With BEEF-vdW, we obtain for Ca4 Mn3 Zn1 (Pmm2) (at 4.5 gigapascals) a DOS near EF (about ±0.2 eV) of 0.923 states/eV per atom, a degree of spin polarisation around EF of -43.32 % and a maximum local spin moment of 3.625 μ_B. Calculations on Cs2 O4 Sc1 Y1 (P-3m1) with vdW-DF3-opt2 yield an average electron effective mass of 0.47 m_e. In experiments on unstrained MgSe (rock salt, Fm-3m), the refractive index is 2.44 (at 589 nm). With mTASK, we obtain for zinc-blende MgSe (F-43m) (+3% biaxial strain in the (001) plane, other dimensions held) an onset of the high-absorption region (α ≥ 10/μm) of 6.472 eV, a reflectance at 589 nm of 8.366 %, an optical constant n at 589 nm of 1.814, an optical constant k at λ = 589 nm of 0.000, an optical constant n at 193 nm of 2.417 and an optical constant k at λ = 193 nm of 0.146. Calculations on C2 S1 Sb1 Zr4 (P-6m2) with HSE06 yield an atomic volume of 16.5 Å³ per atom. With PET-OMAD-S (machine-learned potential), we obtain for Pb4 S1 Se2 Te1 (C2/m) (+1.5% equibiaxial strain in (001)) an atomic volume of 29.3 Å³ per atom. With LDA, we obtain for Co3 Fe1 Ni2 Pt2 (P-4m2) (at 4 gigapascals) a DOS near EF (about ±0.2 eV) of 1.053 states/eV per atom, a degree of spin polarisation around EF of -47.74 % and a maximum local spin moment of 2.689 μ_B. Calculations on Al7 As7 In1 P1 (Cm) (at 4 gigapascals) with r2SCAN (remark: doubtful) yield an average electron effective mass of 0.32 m_e. With MACE-MPA-0 (machine-learned potential), we obtain for La1 Mg5 Sr4 (P4/mmm) a B0 of 22 GPa. Calculations on Cl1 Mo1 O3 Rb1 (P21/m) (using the RbUO3Cl cell parameters) with revTPSS yield a calculated min. direct gap of 1.471 eV. With BEEF-vdW, we obtain for Ti2WMn3 (P4/mmm) a magnetic moment per atom of 0.09 Bohr magnetons per atom. With PET-MAD-S 1.6 (machine-learned potential), we obtain for Mg2LaTaO6 (R-3) (+1% uniaxial strain along [11-20]) a total energy per atom referenced to zero strain of 0.878 meV/atom and a stress along the uniaxial loading direction (positive for tension) of 2.175 GPa. Calculations on Fe1 S2 Sc4 Se1 (P2/m) with r2SCAN yield a formation energy of -1.40 eV per atom.